First-principles data

When beta-aluminum titanate (Cmcm, no. 63) is calculated with GGA-PBEsol, the mean electron mass is 2.44 electron masses. When tetragonal MgIn2SiN4 (I-42m, no. 121) ((001) biaxial strain, ε = +0.8%) is calculated with r²SCAN, the mean electron mass is 0.20 electron masses. We ran HSE on rhombohedral CeNF (R-3m, no. 166) (remark: doubtful) and found that its mean electron mass is 4.66 electron masses. We ran DFT-LDA on Hf2TeSe6 (P-31m) and found that its mean electron mass is 0.73 electron masses. We ran non-SCC DFTB+LJ (tight binding) on monoclinic C6H12 (P21/c, no. 14) (P = 3 GPa) (remark: doubtful) and found that its mean electron mass is 5.39 electron masses. When delafossite cuprous aluminate (R-3m, no. 166) (+2% [0001] uniaxial strain, lateral dimensions fixed) is calculated with r²SCAN, the mean electron mass is 0.68 electron masses. When trigonal NaLiV2S4 (P-3m1, no. 164) (in the NaLiTa2S4 lattice) is calculated with HSE, the mean electron mass is 0.45 electron masses. We ran DFT-LDA on triclinic C10H6Se2 (P-1, no. 2) and found that its mean electron mass is 1.53 electron masses. We ran HSE on monoclinic BaTa2Se2S4 (Cm, no. 8) and found that its mean electron mass is 0.91 electron masses. We ran HSE06+D3 on trigonal Sb4TeSe3Cl4 (P3m1, no. 156) (in the Sb4TeSe3Br4 lattice) and found that its mean electron mass is 0.27 electron masses. We ran rVV10 on triclinic C2H8Cl2N4S2Zn (P-1, no. 2) (remark: doubtful) and found that its mean electron mass is 4.86 electron masses. When rhombohedral La2GeCl2 (R-3m, no. 166) (under biaxial strain of +2.4% in the (0001) plane, other dimensions fixed) is calculated with r2SCAN+D3(BJ), the mean electron mass is 0.51 electron masses.